{"formula": "decomposition of surface-bound CH2CH to surface-bound C2H2 and hydrogen adatom on Mo(111)", "xc": "rev-vdW-DF2", "breaking C-H bond distance at the TS [Å]": 1.46, "magnitude of the imaginary vibrational wavenumber at the saddle point, slab kept rigid [cm⁻¹]": 790, "q_ads(TS), net Bader charge [e]": -1.42, "zero-point vibrational energy correction to the forward reaction barrier [eV]": -0.18}
{"formula": "amorphous In-Ga-Zn-O (In:Ga:Zn = 2:1:2)", "case": "O atom (neighbours Zn at 1.96 Å (which has 4 O), Zn at 2.06 Å (5 O), In at 2.11 Å (4 O), In at 2.17 Å (6 O)), defect-free, melt-quenched sample 1, broadened by 1 eV, energy scale aligned to the experimental peak of ZnO", "xc": "LAK with a full core hole on r²SCAN geometries", "remark": "such values missed their lab check; a learned potential made the glass", "onset energy of the oxygen K-edge NEXAFS spectrum at the 0.25 Mb level [eV]": 532.13, "center of gravity of the O K-edge absorption from 528 to 548 eV [eV]": 538.04, "oxygen K-shell absorption peak energy E_p (only peak) [eV]": 535.0}
{"formula": "cyclic CCCH2CH2CH(O)CH adsorbed on the Ru(0001) surface", "xc": "r²SCAN+rVV10//rev-vdW-DF2", "remark": "the same calculation in rev-vdW-DF2 missed its lab check", "reaction energy to form it from the gases H2O, CH4 and H2 [eV]": 5.95}
{"formula": "gas-phase dissociative electron attachment e⁻ + SiF4(NHMe2) → SiF3(NHMe2) + F⁻", "xc": "ωB97M-V//ωB97X-D3(BJ)", "remark": "not checked against measurements", "reaction threshold energy from thermochemistry at 0 K [eV]": 3.52}
{"formula": "Sc,Ta-codoped polar orthorhombic Hf0.5Zr0.5O2 (Pca2₁) with 3.12% Sc and 3.12% Ta on the cation sites", "case": "zero stress, one Hf15Zr15ScTaO64 SQS supercell, coherent switching, oxygen moving across the cation planes, Pbcm pathway", "xc": "DFT-r2SCAN", "remark": "not checked against measurements", "polarization reversal barrier [meV per formula unit]": 161.7, "ΔE(reversed − initial), same dopant site occupancy [meV per formula unit]": 0.3, "half the switched polarization along c [μC/cm²]": 68.9}
{"formula": "an isolated pair of neutral Si and Os atoms", "case": "lowest electronic state found, classical scattering by the repulsive part of the potential, by centre-of-mass energy", "xc": "scalar-relativistic PBE0", "remark": "not checked against measurements", "σ_m at 100 eV [Å²]": 3.87, "σ_m at 300 eV [Å²]": 2.42, "σ_m at 1000 eV [Å²]": 1.27, "σ_m at 3000 eV [Å²]": 0.649}
{"formula": "gas-phase dissociative ionization e⁻ + MoCl4(NEtMe) → MoCl3(NEtMe) + Cl⁺ + 2 e⁻", "xc": "PBE0-D3(BJ)//ωB97X-D3(BJ)", "remark": "not checked against measurements", "reaction threshold energy from thermochemistry at 0 K [eV]": 15.32}
{"formula": "free-standing (01-11) film of 4 cation layers cut from hexagonal (P-3m1) La2O3", "case": "clean slab, indexed to a 3.9 × 3.9 × 6.1 Å bulk cell", "xc": "HSE06 on r²SCAN+rVV10 geometries", "remark": "not checked against measurements", "surface energy per unit area (mean of both faces) [J m⁻²]": 0.67, "energy relative to the bulk hexagonal (P-3m1) phase [meV per cation]": 286.6, "absolute difference in E_vac between the top and bottom surfaces [eV]": 0.00}
{"formula": "aqueous reaction SiF3-NH2 + F⁻ (Si–N cleavage, SiN_x cluster model)", "case": "3 additional explicit H₂O, etchant at 1 mol L⁻¹, associative reaction path", "xc": "ωB97M-V/C-PCM//B3LYP-D4", "remark": "this method missed its lab check; in ωB97M-V/SMD it lies below a neighboring minimum, so is no barrier from that side", "free energy of the third transition state (2 hydrogen transfers) relative to the isolated reactants at 25 °C [kJ/mol]": 3.3}
{"formula": "the aqueous cleavage of the Si-N bond of Si(SiH3)(NH2)2-NHSiH3 (a cluster model of silicon-rich nitride) by HF", "case": "3 further explicit waters, etchant at 1 mol/L, a second alternative to the lowest path found, associative path", "xc": "r²SCAN-D4/SMD//B3LYP-D4", "remark": "this method missed its lab check; ωB97M-V's Si-N barriers are far below those from measured etch rates", "Gibbs free energy barrier at 25 °C (largest rise from the reactants or any preceding minimum) [kJ/mol]": 80.0}
{"formula": "polar orthorhombic (Pca21) Hf0.5Zr0.5O2 with Al on 6.25% of the cation sites, Ge on 3.12% of the cation sites and compensating vacancies on 1.56% of the O sites", "case": "stress-free, one quasi-random Zr15Hf14Al2GeO63 cell", "xc": "r²SCAN+rVV10", "remark": "not checked against measurements; uncertain, as one strain is very soft", "B_H [GPa]": 194, "Hill-averaged shear modulus [GPa]": 84}
{"formula": "wurtzite AlN with Be on 16.7% of the cation sites and Ti on 16.7% of the cation sites", "case": "stress-free, one quasi-random Al32Be8Ti8N48 cell, single domain", "xc": "r²SCAN+rVV10", "clamped-ion piezoelectric coefficient e33 [C/m²]": -0.60, "piezoelectric tensor component e33, internal-displacement contribution [C/m²]": 2.91, "clamped-ion C33 [GPa]": 432}